formula  space group  case  functional  average screening-induced shift of the nitrogen 1s level [eV]
monoclinic KC3ON4H  C2/c, No. 15  element: N  r²SCAN  2.08